* NaErTe2 (R-3m): optB86b-vdW (remark: 4f moments left out) magnetic moment 0.00 μB per atom
* ReMn5H3 (P31m): GGA-PBE magnetic moment 0.01 μB per atom
* NdCoGe (P4/nmm): r²SCAN (remark: 4f moments left out) magnetic moment 0.00 μB per atom
* Hg2Au3Sc3S8 (R-3m): r2SCAN+rVV10 magnetic moment 0.00 μB per atom
* CuZn2GaO4 (P-3m1): r²SCAN magnetic moment 0.00 μB per atom
* ordered Cs0.5Rb0.25K0.25O (C2): r²SCAN magnetic moment 0.00 μB per atom
* MnPa2O6 (Immm): r2SCAN+rVV10 magnetic moment 0.00 μB per atom
* LiEuSb (Pnma): r2SCAN+rVV10 magnetic moment 2.33 μB per atom
* Na2AuNbO2 (P-6m2): r²SCAN magnetic moment 0.00 μB per atom
* ZnCrSe2 (I-42d): GGA-PBE magnetic moment 1.00 μB per atom
* ZrCuB (Cmcm): r²SCAN magnetic moment 0.00 μB per atom
* BaAl4 (I4/mmm): r²SCAN magnetic moment 0.00 μB per atom
* C2HNBr3 (P-1): r2SCAN+D4 magnetic moment 0.00 μB per atom
* NaAg3Te (P-3): r2SCAN+rVV10 magnetic moment 0.00 μB per atom
* RbLiCrO4 (P31c): r2SCAN+rVV10 magnetic moment 0.00 μB per atom
* K6Ni5Mn6O23 (P1): r2SCAN+U (remark: the magnetic order is undecided) magnetic moment 0.35 μB per atom
* TiMoGe (Pnma): r²SCAN magnetic moment 0.00 μB per atom
* Ca2PtN2 (I4/mmm): r²SCAN magnetic moment 0.00 μB per atom
* YScN2 (R-3m): GGA-PBE magnetic moment 0.00 μB per atom
* KMnGa2O5 (C2/m): r2SCAN+U magnetic moment 0.00 μB per atom
* Dy4Ir7Sn6 (Im-3m): r²SCAN (remark: 4f moments left out) magnetic moment 0.00 μB per atom
* AgMnO2 (C2/m): r2SCAN+U magnetic moment 0.00 μB per atom
* HfOsGe (P-62m): r²SCAN magnetic moment 0.00 μB per atom
* Cs2PtAu2(CN)4 (P-1): r2SCANh magnetic moment 0.00 μB per atom
* Al(OH)3 (ATH) (R3c): r2SCAN+D4 magnetic moment 0.00 μB per atom
* NSCl3 (P21/m): rev-vdW-DF2 magnetic moment 0.00 μB per atom
* Zr5ZnSn3 (P63/mcm): GGA-PBE magnetic moment 0.00 μB per atom
* CsLiBe2O3 (Cm): r2SCAN+rVV10 magnetic moment 0.00 μB per atom
* Mo3NiC4 (Immm): r²SCAN magnetic moment 0.00 μB per atom
* KNaWO4 (I-4): HSE magnetic moment 0.00 μB per atom
* Rb2PtAu2 (Cmcm): r²SCAN magnetic moment 0.00 μB per atom
* TiNbSi (I4/mmm): r²SCAN (remark: the magnetic order is undecided) magnetic moment 0.16 μB per atom